Calculated properties

At the r²SCAN with spin–orbit coupling level, electrons in SrSiO3 (Pm-3m) shows a thermoelectric power (TEP) at 600 K with doping of 1e+18 per cubic centimetre of -444 uV/K, a thermoelectric power (TEP) at 600 K with doping of 1e+19 per cubic centimetre of -251 uV/K and a thermoelectric power (TEP) at 600 K with doping of 1e+20 per cubic centimetre of -91 uV/K. At the r²SCAN with spin–orbit coupling level, monoclinic AgAuO$_{2}$ (P2$_{1}$/c) (remark: The undoped crystal's own electrons and holes change the coefficient by 10 μV/K or more up to 10¹⁹ per cm³ at 900 K, and the second set's often at heavier doping and lower temperature too. Those values, of which some even have their sign reversed, hang on the gap, and on giving electrons and holes the same relaxation time. r2SCAN usually makes a gap too narrow. HSE06 gives these bands a gap of 1.85 eV) shows a σ/τ (undoped, 600 K) of 0.0030 ×10¹⁸ per Ω m s and a σ/τ (undoped, 900 K) of 0.084 ×10¹⁸ per Ω m s. At the r²SCAN with spin–orbit coupling level, Cu2InGaSe4 (I-42m) (remark: The undoped crystal's own electrons and holes change the coefficient by 10 μV/K or more up to 10¹⁹ per cm³ at 300 K, up to 10¹⁹ at 600 K and up to 10²⁰ at 900 K, and the second set's often at heavier doping and lower temperature too. Those values, of which some even have their sign reversed, hang on the gap, and on giving electrons and holes the same relaxation time. r2SCAN usually makes a gap too narrow. HSE06 gives these bands a gap of 0.78 eV) shows a thermoelectric power of the undoped crystal parallel to the a axis at 300 K of -128 uV/K, a thermoelectric power of the undoped crystal parallel to the a axis at 600 K of -80 uV/K, a thermoelectric power of the undoped crystal parallel to the a axis at 900 K of -70 uV/K, a Seebeck coefficient along c at zero doping and T = 300 K of -138 uV/K, a Seebeck coefficient along c at zero doping and T = 600 K of -92 uV/K and a Seebeck coefficient along c at zero doping and T = 900 K of -80 uV/K. According to r²SCAN+U, orthorhombic Ti$_{2}$VO$_{6}$ (Pnnm) (at 300 K) has a phonon frequency below which 50% of the heat is carried for a grain size of 100 nm of 96 1/cm and a phonon frequency below which 90% of the heat is carried for a grain size of 100 nm of 284 1/cm. According to r2SCAN, orthorhombic YCoGe$_{2}$ (Cmcm) has an axial thermal expansivity (1/a)(da/dT) at 300 K of 11.7 10⁻⁶/K, a linear thermal expansion coefficient α$_{b}$ at 300 K of 3.8 10⁻⁶/K and a linear thermal expansion coefficient along the c axis at 300 K of 16.0 10⁻⁶/K. At the r²SCAN with spin–orbit coupling level, alpha-B (R$\bar{3}$m) shows a thermoelectric power of the undoped crystal parallel to the a axis at 900 K of 501 uV/K and a Seebeck coefficient along c at zero doping and T = 900 K of -362 uV/K. According to r²SCAN with spin–orbit coupling, p-type transport in tetragonal Ba$_{2}$CuScO$_{4}$ (P4/mmm) has a thermoelectric power (TEP) at 900 K with doping of 1e+18 per cubic centimetre of 868 uV/K, a thermoelectric power (TEP) at 900 K with doping of 1e+19 per cubic centimetre of 670 uV/K, a thermoelectric power (TEP) at 900 K with doping of 1e+20 per cubic centimetre of 472 uV/K and a thermoelectric power (TEP) at 900 K with doping of 1e+21 per cubic centimetre of 273 uV/K. According to r2SCAN, orthorhombic ZnInRhO$_{4}$ (Imma) (at 300 K) has a median mean free path (MFP) of heat-conducting phonons of 140 nm, a median phonon group velocity (heat-carrying modes) of 2.8 km s⁻¹ and a κ-weighted median phonon relaxation time of 43 ps. According to r²SCAN+rVV10, tetragonal AgAlGeTe$_{4}$ (I$\bar{4}$) has a specific heat c$_{v}$ at 298 K of 0.232 J/(g K). According to r2SCAN, orthorhombic Ga$_{5}$P$_{3}$Se$_{2}$S (Pmm2) (at 600 K) has a phonon frequency below which 50% of the heat is carried of 55 1/cm and a phonon frequency below which 90% of the heat is carried of 107 1/cm. At the r2SCAN level, Cu2InBSe4 (I-4) (remark: signs depend on the cell's orientation) shows an ionic Pockels tensor component r$_{51}$^ion of 0.01 pm/V, an ionic Pockels tensor component r$_{13}$^ion of -0.34 pm/V, an ionic Pockels tensor component r$_{41}$^ion of 1.02 pm/V and an ionic Pockels tensor component r$_{63}$^ion of -0.09 pm/V. At the r2SCAN level, Ba₂AgCuTe₂F₂ (P4̄m2) shows a maximum polar LO phonon wavenumber of 319 1/cm.